r2SCAN+rVV10 gives the reaction [C4H10O2Si]H* + RuO4 → [C4H10O2Si]ORuO2(OH)* at a full inhibitor layer of butyltrihydroxysilane (bound by Si(nBu)(OH)3 + H* → SiC4H11O2* + H2O; 2.8 per nm²), less one molecule per cell, on OH-terminated amorphous SiO₂ (4.1 OH nm⁻²) (1.45 nm² cell) (remark: not checked against measurements; an unconfirmed saddle; one patch of a glass that a learned potential made; the slab has a lower form) a transition-state energy (relative to the separated reactants) of 0.47 eV and an activation barrier (from the adsorbed state) of 1.20 eV.